[ωB97M-V//ωB97X-D3(BJ)] gaseous ReCl, name: rhenium monochloride: Re 6s contribution to the orbital occupied by the extra electron at the optimized anion geometry = 78 %, Re 5d contribution to the orbital occupied by the extra electron at the optimized anion geometry = 15 %, excess-electron orbital weight outside the occupied free-atom shells (relaxed anion) = 4 %, rms radius of the anion orbital holding the extra electron after geometry relaxation = 2.1 Å